transition-state theory on ωB97M-V//r2SCAN+rVV10 run on OH-terminated a-SiO2, 4.1 OH/nm², etch step (*O)2Si(OH)2 + HF(g) → (*O)2SiF(OH) + H2O(g) (HF replacing OH, with a neighbouring group of the surface as the proton's relay), initial d(Si–O) = 1.60, 1.63, 1.64, 1.64 Å at one Si site, 1.45 nm² supercell (remark: r2SCAN+rVV10 missed its lab check on barriers; one patch of a glass that a learned potential made; one site of one small amorphous model; the surface is metastable, as it has a lower form) finished: log10(rate/s⁻¹) per free site, from the gas at 1 Torr and 250 °C = -0.7, log10(rate/s⁻¹) per free site, from the gas at 1 Torr and 600 °C = 0.2, log10 k (k in s⁻¹) at 25 °C, starting from the adsorbed state = -3.8, log10 k (k in s⁻¹) at 250 °C, starting from the adsorbed state = 2.6, log10 k (k in s⁻¹) at 600 °C, starting from the adsorbed state = 6.0
transition-state theory on rev-vdW-DF2//r2SCAN+rVV10 run on Ge(100)(2×1)-Cl, one Cl atop each dimer atom, etch step (*Ge)2(*GeCl)GeCl + HCl(g) → (*Ge)(*GeCl)GeCl2 + *GeH (HCl breaking the Ge-Ge back bond), periodic surface cell, 1.28 nm² in area (remark: r2SCAN+rVV10 missed its lab check on barriers) finished: log10(rate/s⁻¹) per free site, from the gas at 1 Torr and 25 °C = -19.0, log10(rate/s⁻¹) per free site, from the gas at 1 Torr and 250 °C = -9.7, log10(rate/s⁻¹) per free site, from the gas at 1 Torr and 600 °C = -4.6, log10 k (k in s⁻¹) at 25 °C, starting from the adsorbed state = -12.5
transition-state theory on HSE06-D3(BJ)//r2SCAN+rVV10 with a CCSD(T) cluster correction run on otherwise bromine-covered silicon (001)-(2×1) surface, reaction SiH3CH3(g) → SiH2CH3* + H* (dissociative adsorption) at the two atoms of one dimer (bare Si and bare Si), slab model with a 2.36 nm² lateral cell (remark: r2SCAN+rVV10 missed its lab check on barriers) finished: log10(rate/s⁻¹) per free site from the gas at 1 Torr, 400 °C = 3.7, log10(rate/s⁻¹) per free site from the gas at 1 Torr, 600 °C = 3.2, log10(rate/s⁻¹) per free site from the gas at 1 Torr, 800 °C = 3.0, log10(rate/s⁻¹) per free site from the gas at 1 Torr, 1000 °C = 2.9, log10 k (s⁻¹) for barrier crossing from the adsorbed state, 400 °C = 9.8, log10 k (s⁻¹) for barrier crossing from the adsorbed state, 600 °C = 10.5
transition-state theory on r2SCAN+rVV10 run on 2×1 reconstruction of the clean Si(001) surface, reaction GeH4(g) → GeH3* + H* (dissociative adsorption; GeH3 goes to the Ga atom and H to the Si atom) at the two atoms of one dimer (bare Si and bare Ga), slab model with a 2.36 nm² lateral cell (remark: this method missed its lab check on barriers) finished: log10(rate/s⁻¹) per free site from the gas at 1 Torr, 400 °C = 2.7, log10(rate/s⁻¹) per free site from the gas at 1 Torr, 600 °C = 3.0, log10(rate/s⁻¹) per free site from the gas at 1 Torr, 800 °C = 3.3, log10(rate/s⁻¹) per free site from the gas at 1 Torr, 1000 °C = 3.5, log10 k (s⁻¹) for barrier crossing from the adsorbed state, 400 °C = 9.4, log10 k (s⁻¹) for barrier crossing from the adsorbed state, 600 °C = 10.2
transition-state theory on ωB97M-V//r2SCAN+rVV10 run on (110)-oriented rutile TiO2 with a bare surface, etch step PF3(g) → F (on 1 Ti) + PF2 (on 1 O and 1 Ti) (PF3 breaking its P-F bond), periodic surface cell, 1.15 nm² in area (remark: not checked against measurements; sensitive to the slab's thickness) finished: log10(rate/s⁻¹) per free site, from the gas at 1 Torr and 25 °C = -5.4, log10(rate/s⁻¹) per free site, from the gas at 1 Torr and 250 °C = -2.6, log10(rate/s⁻¹) per free site, from the gas at 1 Torr and 600 °C = -0.9, log10 k (k in s⁻¹) at 25 °C, starting from the adsorbed state = -4.8, log10 k (k in s⁻¹) at 250 °C, starting from the adsorbed state = 2.5, log10 k (k in s⁻¹) at 600 °C, starting from the adsorbed state = 6.4
transition-state theory on RPBE//r2SCAN+rVV10 run on Si(001)-(2×1):Cl, reaction SiH4(g) + Cl* → H* + SiH3Cl(g) (exchange with a surface group; the two bonds swap partners) at a surface Ge atom next to Si, slab model with a 2.36 nm² lateral cell (remark: not checked against measurements; other bonds change too) finished: log10(rate/s⁻¹) per free site from the gas at 1 Torr, 400 °C = -13.0, log10(rate/s⁻¹) per free site from the gas at 1 Torr, 600 °C = -9.3, log10(rate/s⁻¹) per free site from the gas at 1 Torr, 800 °C = -6.9, log10(rate/s⁻¹) per free site from the gas at 1 Torr, 1000 °C = -5.3
transition-state theory on ωB97M-V//r2SCAN+rVV10 run on beta-ZrF4 (100), ligand transfer F* + BCl3 → Cl* + BFCl2, which hands Cl to a top Zr atom (originally bonded to 6 F; already with 2 Cl in place of as many F), periodic surface cell, 1.54 nm² in area (remark: r2SCAN+rVV10 missed its lab check on barriers) finished: log10(rate/s⁻¹) per free site, from the gas at 1 Torr and 150 °C = -4.6, log10(rate/s⁻¹) per free site, from the gas at 1 Torr and 250 °C = -3.5, log10(rate/s⁻¹) per free site, from the gas at 1 Torr and 350 °C = -2.7, log10 k (k in s⁻¹) at 150 °C, starting from the adsorbed state = 0.5, log10 k (k in s⁻¹) at 250 °C, starting from the adsorbed state = 2.7, log10 k (k in s⁻¹) at 350 °C, starting from the adsorbed state = 4.1
transition-state theory on RPBE//r2SCAN+rVV10 run on β-Si3N4(0001) with 6.0 NH2 and 6.0 NH per nm², etch step (*N)2ZrF2 + H2O(g) → (*N)ZrF2(OH) + *NH (H2O breaking the Zr-N back bond; once the site has reacted with 1 HF; Zr in place of the reacting Si atom; the site also has a dative bond to *NH; the site also has a dative bond to *NH2), 1.50 nm² cell (remark: r2SCAN+rVV10 missed its lab check on barriers) finished: log10(r/s⁻¹) for barrier crossing per vacant site from the gas at 1 Torr and 25 °C = -24.8, log10(r/s⁻¹) for barrier crossing per vacant site from the gas at 1 Torr and 250 °C = -13.5, log10(r/s⁻¹) for barrier crossing per vacant site from the gas at 1 Torr and 600 °C = -7.4, log₁₀ of the surface reaction rate constant k (s⁻¹) from the adsorbed state at 25 °C = -17.2
transition-state theory on RPBE//r2SCAN+rVV10 run on (100) HfF4 surface, ligand transfer F* + AlCl(CH3)2 → CH3* + AlFCl(CH3), which hands CH3 to a top Hf atom (originally bonded to 6 F), periodic surface cell, 1.52 nm² in area (remark: r2SCAN+rVV10 missed its lab check on barriers; a higher saddle may lie on the way; a lower path may exist; the barrier may be largely the molecule's release from another site; the products lie above the transition state) finished: log10(rate/s⁻¹) per free site, from the gas at 1 Torr and 250 °C = -10.6, log10(rate/s⁻¹) per free site, from the gas at 1 Torr and 350 °C = -9.1, log10 k (k in s⁻¹) at 150 °C, starting from the adsorbed state = -1.8, log10 k (k in s⁻¹) at 250 °C, starting from the adsorbed state = 0.8, log10 k (k in s⁻¹) at 350 °C, starting from the adsorbed state = 2.6
transition-state theory on r2SCAN+rVV10 run on AlN(0001)-(2×2)-Al_ad, clean surface, reaction C3H8(g) → CH(CH3)2* + H* (dissociative adsorption; CH(CH3)2 goes to the Al rest atom and H to the Al adatom) at an adatom and the nearest rest atom (bare Al and bare Al), slab model with a 1.00 nm² lateral cell (remark: this method missed its lab check on barriers) finished: log10(rate/s⁻¹) per free site from the gas at 1 Torr, 1100 °C = -0.4, log10(rate/s⁻¹) per free site from the gas at 1 Torr, 1350 °C = 0.1, log10(rate/s⁻¹) per free site from the gas at 1 Torr, 1600 °C = 0.5
transition-state theory on RPBE//r2SCAN+rVV10 run on otherwise H-covered Si0.75Ge0.25(001)-2×1, reaction SiH2Cl2(g) → SiH2Cl* + Cl* (dissociative adsorption) at the two atoms of one dimer (bare Si and bare Si), 2.41 nm² cell (remark: r2SCAN+rVV10 missed its lab check on barriers; one random arrangement of the alloy) finished: log10(rate/s⁻¹) per free site from the gas at 1 Torr, 400 °C = -0.9, log10(rate/s⁻¹) per free site from the gas at 1 Torr, 600 °C = -0.3, log10(rate/s⁻¹) per free site from the gas at 1 Torr, 800 °C = 0.1, log10(rate/s⁻¹) per free site from the gas at 1 Torr, 1000 °C = 0.4
transition-state theory on ωB97M-V//r2SCAN+rVV10 run on bare monoclinic HfO2(001), etch step CH3F(g) → CH3 (on 1 O) + F (on 2 Hf) (CH3F breaking its C-F bond), 1.06 nm² cell (remark: not checked against measurements; the surface is metastable, as it has a lower form) finished: log10(rate/s⁻¹) per free site, from the gas at 1 Torr and 250 °C = -2.5, log10(rate/s⁻¹) per free site, from the gas at 1 Torr and 600 °C = -0.6, log10 k (k in s⁻¹) at 25 °C, starting from the adsorbed state = -9.7, log10 k (k in s⁻¹) at 250 °C, starting from the adsorbed state = -0.2, log10 k (k in s⁻¹) at 600 °C, starting from the adsorbed state = 4.9
transition-state theory on RPBE//r2SCAN+rVV10 run on clean GaAs (110) facet, reaction AsH3(g) → AsH2* + H* (dissociative adsorption; AsH2 goes to the Ga atom and H to the As atom) at two top atoms that surface each other across a trough (bare Ga and bare As), slab model with a 1.35 nm² lateral cell (remark: r2SCAN+rVV10 missed its lab check on barriers) finished: log10(rate/s⁻¹) per free site from the gas at 1 Torr, 400 °C = -1.1, log10(rate/s⁻¹) per free site from the gas at 1 Torr, 550 °C = -0.4, log10(rate/s⁻¹) per free site from the gas at 1 Torr, 700 °C = 0.1
transition-state theory on rev-vdW-DF2//r2SCAN+rVV10 run on clean Si(001)-2×1, with one C atom in the nearest like top site that isn't bonded to the site, reaction SiH2Cl2(g) → SiHCl2* + H* (dissociative adsorption) at the two atoms of one dimer (bare Si and bare Si), 2.36 nm² cell (remark: r2SCAN+rVV10 missed its lab check on barriers) finished: log10(rate/s⁻¹) per free site from the gas at 1 Torr, 400 °C = 2.0, log10(rate/s⁻¹) per free site from the gas at 1 Torr, 600 °C = 1.9, log10(rate/s⁻¹) per free site from the gas at 1 Torr, 800 °C = 1.9, log10(rate/s⁻¹) per free site from the gas at 1 Torr, 1000 °C = 1.9, log10 k (s⁻¹) for barrier crossing from the adsorbed state, 400 °C = 9.7, log10 k (s⁻¹) for barrier crossing from the adsorbed state, 600 °C = 10.2
transition-state theory on RPBE//r2SCAN+rVV10 run on bare Cu(110), etch step CH3Cl(g) → CH3 (on 2 Cu) + Cl (on 2 Cu) (CH3Cl breaking its C-Cl bond), 1.08 nm² cell (remark: not checked against measurements; a structure isn't fully relaxed) finished: log10(rate/s⁻¹) per free site, from the gas at 1 Torr and 25 °C = -15.1, log10(rate/s⁻¹) per free site, from the gas at 1 Torr and 250 °C = -7.5, log10(rate/s⁻¹) per free site, from the gas at 1 Torr and 600 °C = -3.2
transition-state theory on rev-vdW-DF2//r2SCAN+rVV10 run on monolayer MoS2, with one top S in 16 missing, etch step CHF3(g) → CHF2 (on 1 S) + F (on 2 Mo) (CHF3 breaking its C-F bond), periodic surface cell, 1.40 nm² in area (remark: not checked against measurements; its electronic state is in doubt) finished: log10(rate/s⁻¹) per free site, from the gas at 1 Torr and 25 °C = -19.0, log10(rate/s⁻¹) per free site, from the gas at 1 Torr and 250 °C = -9.7, log10(rate/s⁻¹) per free site, from the gas at 1 Torr and 600 °C = -4.5, log10 k (k in s⁻¹) at 25 °C, starting from the adsorbed state = -11.7, log10 k (k in s⁻¹) at 250 °C, starting from the adsorbed state = -1.4
transition-state theory on rev-vdW-DF2//r2SCAN+rVV10 run on clean Si(001)-2×1, with one Sb atom just under the site, reaction SiH2Cl2(g) → SiHCl2* + H* (dissociative adsorption) at the two atoms of one dimer (bare Si and bare Si), 2.36 nm² cell (remark: r2SCAN+rVV10 missed its lab check on barriers) finished: log10(rate/s⁻¹) per free site from the gas at 1 Torr, 400 °C = 0.7, log10(rate/s⁻¹) per free site from the gas at 1 Torr, 600 °C = 0.9, log10(rate/s⁻¹) per free site from the gas at 1 Torr, 800 °C = 1.0, log10(rate/s⁻¹) per free site from the gas at 1 Torr, 1000 °C = 1.1, log10 k (s⁻¹) for barrier crossing from the adsorbed state, 400 °C = 10.0, log10 k (s⁻¹) for barrier crossing from the adsorbed state, 600 °C = 10.5
transition-state theory on ωB97M-V//r2SCAN+rVV10 run on H-covered diamond(001)-2×1, reaction CH3(g) + H* → CH4(g) (abstraction by a radical) at a surface C atom, slab model with a 1.01 nm² lateral cell (remark: r2SCAN+rVV10 missed its lab check on barriers) finished: log10(rate/s⁻¹) per free site from the gas at 1 Torr, 700 °C = 1.3, log10(rate/s⁻¹) per free site from the gas at 1 Torr, 900 °C = 1.8, log10(rate/s⁻¹) per free site from the gas at 1 Torr, 1100 °C = 2.2